{"compound": "Co2NNiPd", "space_group": "P4/mmm", "method": "r²SCAN", "magnetic moment per atom [μ_B/atom]": 0.9}
{"compound": "Fr2Ga9K", "space_group": "I-4m2", "method": "r²SCAN", "number of electrons in occupied 3p states per K atom": 6.0, "centre of gravity of the occupied K 3p states with respect to the top of the valence band [eV]": -15.77, "number of electrons in occupied 4s states per Ga atom": 1.1, "centre of gravity of the occupied Ga 4s states with respect to the top of the valence band [eV]": -6.10, "number of electrons in occupied 4p states per Ga atom": 2.2, "centre of gravity of the occupied Ga 4p states with respect to the top of the valence band [eV]": -3.02}
{"compound": "C14H10MnN6Ni", "space_group": "C2/m", "method": "r²SCAN+rVV10 shifted to the HSE06 gap", "lowest photon energy with direct absorption coefficient α_dir ≥ 1 μm⁻¹ [eV]": 3.49, "calculated blueshift of the absorption onset from the bandgap [eV]": 0.00, "lowest photon energy with direct absorption coefficient α_dir ≥ 10 μm⁻¹ [eV]": 4.45, "absorption coefficient at 589 nm from direct transitions [per μm]": 0.00, "ideal solar cell efficiency η (thickness L = 0.5 μm, direct absorption) [%]": 1.3}
{"compound": "C14H11F2N3S", "space_group": "P-1", "method": "r²SCAN+rVV10", "distance between the nearest carbon and hydrogen atoms [Å]": 1.08, "distance between the nearest carbon and nitrogen atoms [Å]": 1.16, "distance between the nearest carbon and fluorine atoms [Å]": 1.35, "NN C–C separation [Å]": 1.38, "distance between the nearest carbon and sulfur atoms [Å]": 1.74}
{"compound": "Nb3Co5", "space_group": "Cmmm", "method": "r²SCAN", "V/N [Å^3/atom]": 14}
{"compound": "Cl5FTl2U", "space_group": "Cm", "method": "r²SCAN+rVV10", "formation energy from the elements [eV per atom]": -2.0}
{"compound": "ScZr4Pt5Sn5", "space_group": "R3m", "method": "r²SCAN", "Drude plasma energy ħΩ_p [eV]": 1.40, "square root of the mean-square Fermi velocity [×10⁵ m/s]": 2.35, "ρ0λ product [×10⁻¹⁶ Ω m²]": 61.1, "lowest Drude plasma frequency [eV]": 1.03, "max. plasma freq. [eV]": 1.56, "ρλ along the most favorable axis [×10⁻¹⁶ Ω m²]": 49.5}
{"compound": "AlN4Ta3", "space_group": "Pm-3m", "method": "r²SCAN", "absorption cross section per unit volume of a small sphere in water from 400 to 700 nm [μm²/μm³]": 17, "absorption cross section per unit volume of a small sphere in water from 700 to 1350 nm [μm²/μm³]": 0.79}